Simulation summary

Pbcn Hf0.5Zr0.5O2 (010) slab in vacuum (6 cation layers), indexed on a 4.9 × 5.7 × 5.2 Å cell, Hf and Zr in alternate planes, with 1 H2O taken up on each face per 26 Å² cell
functional: r2SCAN+rVV10
remark: not checked against measurements; it may have no barrier to the lower form; only metastable
surface stress σ_s parallel to the 4.95 Å side of the cell (+ tensile, − compressive): -0.39 N/m
tension-positive surface stress at right angles to the cell's 4.95 Å side: -0.60 N/m
magnitude of the surface shear stress along the 4.95 Å cell edge: 0.66 N/m